Calculated properties

Within r²SCAN+rVV10, a 4-atom Au cluster on bare WC(0001), ending in W (lowest flat-lying form) is found to have a shortest Au-Au distance within the cluster of 2.86 Å, a shortest distance to a surface W atom of 2.66 Å, a net Bader charge on the cluster of -2.03 e, a net Hirshfeld spin moment on the cluster of 0.0 μB and an adhesion energy against the free cluster frozen in this shape (positive if bound) of 10.78 eV.
Within PBEsol, a 2-atom Au cluster on bare Ta-terminated θ-TaN(0001) (most stable isomer lying flat on the surface) is found to have a shortest Au-Au distance within the cluster of 2.96 Å, a shortest distance to a surface Ta atom of 2.69 Å, a net Bader charge on the cluster of -1.27 e, a net Hirshfeld spin moment on the cluster of 0.0 μB and an adhesion energy against the free cluster frozen in this shape (positive if bound) of 7.32 eV.
a 6-atom Au cluster on bare TiN(100) (lowest flat-lying form) was studied in r²SCAN+rVV10, where its shortest Au-Au distance within the cluster equals 2.62 Å, its shortest distance to a surface Ti atom equals 2.64 Å, its net Bader charge on the cluster equals -1.75 e, its net Hirshfeld spin moment on the cluster equals 0.0 μB and its adhesion energy against the free cluster frozen in this shape (positive if bound) equals 7.44 eV.
Within r²SCAN+rVV10, Au_5 cluster on hydroxylated α-Al2O3(0001) with 15.3 bridging OH groups per nm² (most stable isomer lying flat on the surface) (remark: the flat form isn't level) is found to have a shortest Au-Au distance within the cluster of 2.60 Å, a shortest distance to a surface O atom of 2.25 Å, a net Bader charge on the cluster of -0.06 e, a net Hirshfeld spin moment on the cluster of 0.9 μB and an adhesion energy against the free cluster frozen in this shape (positive if bound) of 1.63 eV.
Within r²SCAN+rVV10, Cu(100)-supported Au5 cluster (most stable isomer lying flat on the surface) is found to have a shortest Au-Au distance within the cluster of 2.69 Å, a shortest distance to a surface Cu atom of 2.50 Å, a net Bader charge on the cluster of -1.46 e, a net Hirshfeld spin moment on the cluster of 0.0 μB and an adhesion energy against the free cluster frozen in this shape (positive if bound) of 12.11 eV.